{"formula": "tetragonal WO3", "sg": "P4/ncc", "case": "N substituting for O (next to 1 W), 4.17% N", "xc": "r²SCAN", "remark": "doubtful: the cells may differ in a second way, such as a distortion that only some of them made, so their differences needn't come from the stated change", "calculated largest energy gap near the Fermi level [eV]": 0.688, "measured": "undoped WO3 (P21/c): band gap 2.6 eV"}